{"compound": "Sr3AlO4F", "space_group": "I4/mcm", "method": "r²SCAN+rVV10", "density [g/cm³]": 4.93, "energy above competing phases [meV/atom]": -43, "cohesive energy [eV/atom]": 5.85}
{"compound": "RbKSnO3", "space_group": "C2/c", "method": "r²SCAN", "density [g/cm³]": 4.32, "energy above competing phases [meV/atom]": -3, "cohesive energy [eV/atom]": 3.98}
{"compound": "LaIr2Al2", "space_group": "P4/nmm", "system": "(101) surface", "method": "PBE", "work function [eV]": 3.33}
{"compound": "Cl–Si–O–Si–H dimer structure", "method": "Quantum ESPRESSO (PBE, equivalent core)", "O 1s shift [eV]": -0.69, "Si 2p shift of the left atom [eV]": 1.78}